* thermal ALD of MoSi2 on Mo/Si-terminated tetragonal MoSi2(110) from Mo(N(CH3)2)4, then Si3H8, doses: 10 Pa for 2 s then 100 Pa for 10 s, with 5 s purges: a mean-field microkinetic model on rev-vdW-DF2 (worse than guessing on published processes) (remark: this model missed its lab check; growth from the precursor alone may be false; the model has no sink for the precursor's carbon, so any that stays limits growth; saturation is unsure, as dense layers rebuild the surface; no growth of MoSi2, with solid SiC favoured; that may be false, as this functional puts deposition too far uphill) net Mo GPC at 100 °C 0.00 atoms/nm², net Si GPC at 100 °C 0.00 atoms/nm²